DFT results

At the MACE-MPA-0 (machine-learned potential) level, zinc-blende AlAs in F-43m (+1.5% uniaxial strain along [111], other dimensions held) shows a lowest zone-centre optic mode frequency (negative when imaginary) of 321.4 cm-1.
According to GGA-PBEsol, cubic perovskite BiAlO3 (under 8 GPa pressure) has a lowest zone-centre optic mode frequency (negative when imaginary) of -148.3 cm-1, a one-third of the trace of the high-frequency dielectric tensor of 8.013, an orientationally averaged refractive index in the long-wavelength limit of 2.831 and an optical birefringence (extraordinary minus ordinary) of 0.000.
According to MACE-MPA-0 (machine-learned potential), CoZrSi2 in Pmn21 has a lowest zone-centre optic mode frequency (negative when imaginary) of 39.70 cm-1.
At the rigid-ion Morse (force field) level, MgZnO2 in Pmc21 (-1.6% uniaxial strain along [100]) shows a lowest zone-centre optic mode frequency (negative when imaginary) of 91.56 cm-1.
According to GGA-PBEsol, LaLi2In in Fm-3m (under 1 GPa pressure) has a lowest zone-centre optic mode frequency (negative when imaginary) of 98.06 cm-1.
According to GGA-PBE, InH2F in P4/mmm has a lowest zone-centre optic mode frequency (negative when imaginary) of 70.37 cm-1.
According to Stillinger-Weber (force field), Cd3ZnSe2Te2 in P3m1 (-3% uniaxial strain along [0001]) has a lowest zone-centre optic mode frequency (negative when imaginary) of 41.45 cm-1.
According to PET-OMat-S (machine-learned potential), TiNbAl2 in Pmmm has a lowest zone-centre optic mode frequency (negative when imaginary) of 101.1 cm-1.
At the GGA-PBEsol level, ordered Sn0.2Si0.3Ge0.5 in I-4m2 shows a lowest zone-centre optic mode frequency (negative when imaginary) of 40.32 cm-1.
At the GGA-PBE level, magnesium selenide (MgSe) in P63mc shows a lowest zone-centre optic mode frequency (negative when imaginary) of 42.32 cm-1.
According to GGA-PBE, Y3ScAu4 in Im-3m has a lowest zone-centre optic mode frequency (negative when imaginary) of -26.14 cm-1.
At the PET-OMat-S (machine-learned potential) level, Hf3MoN2 in Amm2 shows a lowest zone-centre optic mode frequency (negative when imaginary) of -40.03 cm-1.
According to SevenNet-0 (machine-learned potential), cubic CsPbCl3 in Pm-3m (+0.8% biaxial strain in the (001) plane) has a lowest zone-centre optic mode frequency (negative when imaginary) of 17.99 cm-1.
According to PET-OMat-S (machine-learned potential), Bi3Fe2AlO9 in Cmmm has a lowest zone-centre optic mode frequency (negative when imaginary) of -230.7 cm-1.
At the SevenNet-0 (machine-learned potential) level, Ni4GeSi3 in Pm shows a lowest zone-centre optic mode frequency (negative when imaginary) of 103.2 cm-1.
According to GGA-PBEsol, Zr3TiSe8 in Amm2 (remark: doubtful: it relaxed to a cell whose proportions differ from the given one's by over 8%) has a lowest zone-centre optic mode frequency (negative when imaginary) of -65.39 cm-1.
At the PET-MAD-S 1.6 (machine-learned potential) level, ordered Zr0.125Hf0.875Si in Pmmm shows a lowest zone-centre optic mode frequency (negative when imaginary) of -58.28 cm-1.
At the GGA-PBEsol level, an atomically thin sheet of WSSe (biaxial strain ε∥ = +0.75%) shows a lowest zone-centre optic mode frequency (negative when imaginary) of 201.6 cm-1.
According to GFN1-xTB (tight binding), Ga5AlPAs5 in P3m1 has a lowest zone-centre optic mode frequency (negative when imaginary) of 32.31 cm-1.
At the MACE-MPA-0 (machine-learned potential) level, PtIr7Ge7Si in Cm shows a lowest zone-centre optic mode frequency (negative when imaginary) of 36.80 cm-1.
According to SevenNet-l3i5 (machine-learned potential), Cs2FeCl4 in I4/mmm has a lowest zone-centre optic mode frequency (negative when imaginary) of -85.78 cm-1.
According to PET-OMat-S (machine-learned potential), Ga3P2As in P3m1 (uniaxially strained by +2.25% along [0001], zero transverse strain) has a lowest zone-centre optic mode frequency (negative when imaginary) of 62.09 cm-1.
At the SevenNet-l3i5 (machine-learned potential) level, ordered HgSe0.4Te0.6 in R3m shows a lowest zone-centre optic mode frequency (negative when imaginary) of 14.95 cm-1.
At the LDA level, hcp titanium shows a lowest zone-centre optic mode frequency (negative when imaginary) of 116.9 cm-1.